Calculated properties

We ran hybrid DFT (HSE06) on a (100)-oriented SrPd₂Sb surface [Pnma, #62] (7.8 Å thin film) and found that its density of states N(E) averaged over approximately E_F ± 0.2 eV is 0.551 states/eV per atom.
When Nb₄CrN₅ [I4/m, #87] is calculated with r2SCAN+rVV10, the density of states N(E) averaged over approximately E_F ± 0.2 eV is 0.367 states/eV per atom, the spin polarization P close to the Fermi level is 20.82 % and the largest single-site spin moment (m_max) is 2.527 Bohr magnetons.